Computed values

Crystal & Symmetry & System & Theory & Remark & Result \\
\hline
Si(100)-(2×1), with one OH and one H on each dimer, and every OH on the same side of the row & - & reaction O-H* + O-Ti(NMe2)3* → (O)2Ti(NMe2)2* + HNMe2 (later ligand exchange; following O-H* + Ti(NMe2)4 → O-Ti(NMe2)3* + HNMe2; the grafted Ti is bonded to one O of the surface), 1.18 nm² cell & HSE06-D3(BJ)//r2SCAN+rVV10 & its k-points omit Γ, so the gap may be too wide & theoretical thin-slab band gap including surface states before the reaction 1.98 eV; highest occupied level of the slab relative to the vacuum level before the reaction -4.67 eV; energy of the slab's lowest unoccupied state relative to the vacuum level before reaction -2.69 eV \\
Ti$_{2}$CN & I4$_{1}$/amd & fluorine interstitial migration, at rest F takes a site of N and pushes that atom out, in the slowest direction, within the (001) plane & PBEsol + harmonic transition-state theory on rescaled r2SCAN geometries and vibrations & not checked against measurements; the lowest interstitial has a host atom off its site, which may take a high barrier to reach; in the undisturbed crystal it would dissolve less, bind to vacancies much more strongly and perhaps move faster; most of the impurity would be trapped at vacancies, so a measured diffusivity would be lower; reaching this path from the most stable site may cost more & base-10 logarithm of the diffusivity D (m²/s) at 100 °C -44.4; base-10 logarithm of the diffusivity D (m²/s) at 400 °C -28.0; base-10 logarithm of the diffusivity D (m²/s) at 800 °C -20.4; effective activation energy of diffusivity, −k$_{B}$ d(ln D)/d(1/T), at 400 °C 2.72 eV; common logarithm of the diffusion frequency factor D₀ in m²/s at 400 °C -7.6 \\
Ni$_{2}$Si & Pnma & free-standing 0.81 nm diameter [100] nanowire, 24 atoms per repeat, as Ni16Si8, 300 K, current along the wire & RPBE on rescaled r2SCAN geometries & not checked against measurements; partly reconstructed from the ideal cut; very sensitive to the Fermi level & ballistic conductance G$_{b}$ 2.51 G₀; ballistic Landauer conductance per cross-sectional area G/A 0.361 ×10¹⁵ S/m²; specific ballistic conductance (G/A) divided by its bulk value 0.548; σ/σ$_{bulk}$ (same constant τ) 0.307 \\
bare (100)-oriented germanium surface with asymmetric dimers in a primitive (2×2) pattern & - & C atom (bonded to O and 2 Co) of intact adsorbed dicobalt hexacarbonyl tert-butylacetylene, coverage 0.78 per nm² & r2SCAN ΔSCF on r2SCAN+rVV10 geometries & not checked against measurements; partly dissociated, with a bond stretched by over 18% & initial-state part of the C 1s shift (relative to C bonded to O and Co in gaseous CCTBA, a mean over 6 such atoms) 0.09 eV \\
bixbyite In$_{2}$O$_{3}$ & Ia$\bar{3}$ & As$_\text{O}$ defect, charge +3, As relaxed off the site, like an interstitial beside a vacancy, no free-carrier scattering, 1e20 defects/cm³ & PBEsol (partly with r2SCAN force constants) + T-matrix and Boltzmann transport & the same calculation in r2SCAN missed its lab check on dopants that give free carriers; the defect's scattering is probably a little low & LTC at 300 K with the defect modelled solely by changes in interatomic force constants 7.17 W m⁻¹ K⁻¹ \\
amorphous InGaZnO$_{4}$ with 6.9 OH/nm² & - & band of the O-H stretch of hydrogen-bonded OH bonded to Ga and In (one mode per cell) at the reacting site after the step O-H* + AlMe3 → O-AlMe2* + CH4, 1.2 nm² cell & r2SCAN+rVV10 & such values missed their lab check in r2SCAN+rVV10; one small patch, and a learned potential made the glass; the product may have lower forms; rough for a hydrogen-bonded group & Morse-corrected vibrational frequency 3203 cm^-1 \\
Zn-doped layered hexagonal BeO (16.7% of cation sites, layers held flat) & - & stress-free, one quasi-random Be40Zn8O48 cell & r2SCAN+rVV10 & not checked against measurements & relative energy with respect to the wurtzite phase 265.7 meV per formula unit \\
gas-phase protolysis Co(EtCp)2 + CH3OH → Co(CH3O)(EtCp) + EtCpH & - & EtCpH: 1-ethylcyclopentadiene & transition-state theory with Eckart tunneling on ωB97M-V//ωB97X-D3(BJ) & this method missed its lab check on rates; needs a change of spin, so may be far slower; another path, which needs no crossing of spins, may set the rate & log10 collisional reaction probability at 100 °C, quartet path, high-P limit -13.6; log10 collisional reaction probability at 200 °C, quartet path, high-P limit -11.8; log10 collisional reaction probability at 300 °C, quartet path, high-P limit -10.6; log10 collisional reaction probability at 400 °C, quartet path, high-P limit -9.7 \\